DFT results

O vacancy with added Cl near the amorphous ZrO₂/amorphous Al₂O₃ interface, at a depth of 0.1 Å in amorphous Al₂O₃ from interface 1 | HISS (remark: one site in one model; includes a wider rearrangement of the stack; a lower structure may be missing; not checked against measurements) | passivation reaction energy referenced to Cl₂ molecules, with the Fermi level at mid-gap of amorphous ZrO₂ (negative = exothermic): -0.80 eV | reaction energy of passivation by HCl with release of 1/2 H₂, Fermi level at midgap of amorphous ZrO₂ (negative = exothermic): 0.22 eV
Ge dangling bond (backed by two Ge and one Si) with added Cl near the interface of SiO2 on relaxed Si0.25Ge0.75(001), 0.5 Å deep in Si₀.₂₅Ge₀.₇₅, measured from interface 2 | HSE06 (remark: one site in one model; the site was built around H, so may be tight; a lower structure may be missing; not checked against measurements) | final-minus-initial energy of the passivation reaction, exchanging atoms with molecular Cl₂, at E_F = E_v + E_g/2 of Si₀.₂₅Ge₀.₇₅: -1.97 eV | passivation energy ΔE_pass with HCl as precursor and 1/2 H₂ as by-product (negative = exothermic), E_F at midgap of Si₀.₂₅Ge₀.₇₅: -0.99 eV
regular As-As bond with an added Cl atom near the Al₂O₃/As-terminated In₀.₅Ga₀.₅As(001) interface, d = 1.2 Å into In₀.₅Ga₀.₅As, interface 1: upper As-term. In₀.₅Ga₀.₅As(001)/Al₂O₃ | r2SCAN (remark: one site in one model; the passivant doesn't stay bonded at the defect; includes a wider rearrangement of the stack; not checked against measurements) | final-minus-initial energy of the passivation reaction, exchanging atoms with molecular Cl₂, at E_F = E_v + E_g/2 of In₀.₅Ga₀.₅As: -1.97 eV | passivation energy ΔE_pass with HCl as precursor and 1/2 H₂ as by-product (negative = exothermic), E_F at midgap of In₀.₅Ga₀.₅As: -1.00 eV
an O vacancy with added Cl near the interface of amorphous HfO2 on monolayer MoS2, 1.1 Å into the amorphous HfO2 from interface 1 | r2SCAN+rVV10 (remark: one site in one model; the defect moves or rebonds away from this site; a lower structure may be missing; not checked against measurements) | passivation reaction energy (exothermic negative), exchanging atoms with Cl₂ gas molecules, Fermi level at mid-gap of monolayer MoS₂: -1.10 eV | passivation reaction energy (negative if exothermic) from HCl, releasing 1/2 H2 (Fermi level at mid-gap of monolayer MoS2): -0.14 eV